{"compound": "3C-SiC", "system": "Na_C, charge +2, 1 unpaired electron, Na relaxed off the site", "method": "HSE06", "remark": "its small supercell probably lowers the symmetry; from a small supercell, whose images affect the defect strongly", "Na–Si distance for the 2 nearest Si atoms among the neighbors of Na and of its initial site [Å]": 2.28, "sodium–silicon separation for the 3rd to 4th closest Si atoms in the combined coordination environment of Na and its starting site [Å]": 2.63}